| Compound | Symmetry | Case | Functional | Remark | Result |
|---|---|---|---|---|---|
| Nb2Ti3Mn | R-3m | - | HSE06 | - | G_VRH 80.36 GPa; Hill-averaged Young's modulus 207.3 GPa; elastic stiffness constant C11 271.0 GPa; elastic stiffness constant C12 80.78 GPa; elastic stiffness constant C13 124.3 GPa; elastic stiffness constant C33 288.6 GPa |
| ZrV2N | P4/nmm | - | rSCAN | - | density of states within about 0.2 eV of the Fermi energy 0.812 states/eV per atom |
| Mg3ZnO4 | No. 156 | +2% axial strain in the [0001] direction | r2SCAN | - | energy difference ΔE with respect to the unstrained lattice 2.544 meV atom⁻¹; tension-positive uniaxial stress 3.667 GPa |
| Ba8P4SO | No. 12 | - | HSE06 | - | volumetric mass density 4.337 g cm⁻³; nearest-neighbor distance averaged over all atoms 2.914 angstrom; a-axis length 16.41 angstrom; lattice parameter b 7.417 angstrom; unit cell dimension c 7.996 angstrom; β (conventional cell) 90.63 deg |
| TiTa2Mo5 | No. 139 | - | mBEEF | - | formation energy from the elements -0.15 eV/atom |
| Li2MgCl2Br2 | No. 65 | - | PBEsol+D3(BJ) | - | electron effective mass m* 0.31 m0 |
| LaTaO4 | No. 88 | - | HSE06+BSE | doubtful | binding energy of the lowest Q = 0 exciton 0.851 eV; optical gap (lowest bright exciton) 5.787 eV; refractive index at λ = 589 nm from the Bethe–Salpeter equation 2.107 |
| CaAlLaGa | No. 216 | - | HSE06 | - | density of states within about 0.2 eV of the Fermi energy 0.607 states/eV per atom; mean carrier speed at the Fermi energy 5.926 10⁵ m/s |